r2SCAN+rVV10 gives the InBr(201) surface in Cmcm, no. 63 a γ_surf of 0.24 J/m2.

r2SCAN+rVV10 gives CuCsTeS7 in P-1, no. 2 a calculated min. direct gap of 1.05 eV.

HSE06 with spin-orbit coupling gives ZnCuRbTe2 in I-4m2, no. 119 a difference between the direct and fundamental band gaps (HSE06+SOC) of 0.00 eV and a HSE06 band gap reduction due to spin-orbit coupling of 0.24 eV.

r²SCAN gives the PbLaGe(131) surface in Cmcm, no. 63 a γ_surf of 0.65 J/m2.

band alignment in G0W0 (on r2SCAN's bands) gives the (10-14) surface of SrGe(BO3)2 in R-3 an ionisation potential of the most stable crystal face from one-shot GW of 9.06 eV and an electron affinity χ of the lowest-energy surface from G_0W_0 of 1.24 eV.

optB86b-vdW gives Ac2CoSi in R3m a cell volume per atom of 28.7 Å3/atom.

band alignment (HSE06, as a correction to r2SCAN+rVV10) gives the (2-1-12) surface of YTiSbO6 in P312 (against: Si) (remark: about 0.7 eV more on a face of like energy) a HSE06 conduction-band discontinuity ΔEC at the lowest-energy face with respect to silicon of 0.47 eV and a minimum band offset relative to silicon (HSE06) of 0.47 eV.

r2SCAN+rVV10 predicts that ZnLiI3 in P1, no. 1 has a shear modulus G of 7 GPa and an elastic modulus of 17 GPa.

r²SCAN gives the (100) surface of Cu2SiSe3 in Cc a γ_surf of 0.34 J/m2.

r2SCAN+rVV10 gives Ga2Th2NaGe2N2 in P-3m1, no. 164 a K0 of 63 GPa.

the study of a defect (r2SCAN+rVV10, against HSE06's band edges) predicts that a substitutional Se impurity at the Br site in ordered Hg0.5Zn0.5Br2 in I-4, no. 82 has an E_f(defect) at EF = (EV + EC)/2 for the most favorable chemical potentials of 1.27 eV.

r²SCAN predicts that Pd2Te3 in R-3 has an enthalpy of formation of -0.33 eV per atom.